* Pd lattice-matched in-plane to an Hf(0001) substrate: RPBE (remark: the same calculation in r2SCAN+rVV10 missed its lab check on wetting; the slab's magnetism may be an artefact) energy released per atom on forming the first monolayer from free gas-phase atoms (positive if exothermic) 4.39 eV, ΔE_bury per atom (first ML beneath one substrate layer) 0.70 eV
* gaseous BeI2⁻, doublet, anion of: beryllium diiodide: ωB97X-D3(BJ) q_Hirshfeld(Be) -0.14 e, Hirshfeld charge on each I atom -0.43 e, spin population (Hirshfeld) of the beryllium atom 0.78, Hirshfeld atomic spin population of each I 0.11
* supported Cu cluster of 4 atoms on α-SiO2(101) (cristobalite) with 4.9 single SiOH/nm², lowest total energy among the structures sampled, no cluster-surface reaction: rev-vdW-DF2 (remark: the same calculation in r2SCAN+rVV10 missed its lab check; the flat form isn't level) Eb = [n E_adatom/slab − E_cluster/slab − (n − 1) E_slab]/n 1.39 eV, energy per atom relative to the bulk metal 1.74 eV, mean adsorption energy per atom relative to free atoms (positive = exothermic) 1.86 eV, dissociation energy into adsorbed 2-atom and 2-atom clusters 0.82 eV
* reaction Mo(CH2CHCH2)Cp(CO)2* + H* → Mo(CH2CHCH2)(CO)2* + CpH* on Mo(110) precovered with 4.6 H per nm², supercell area of 1.75 nm²: harmonic transition-state theory on RPBE//rev-vdW-DF2 (remark: a bond is so stretched that an adsorbate may be little more than its pieces; an adsorbed state may be short-lived; the barrier may be far too high, as the path may not begin at the reactant's lowest pose; the barrier may be too low, as DFT didn't follow the whole path; DFT didn't follow the whole path; may be too fast, as any rise to the separated fragments isn't counted) log10 of the forward reaction rate per site in s⁻¹ at unit coverages and 200 °C -19.6, log10 of the forward reaction rate per site in s⁻¹ at unit coverages and 300 °C -13.8, log10 of the forward reaction rate per site in s⁻¹ at unit coverages and 400 °C -9.8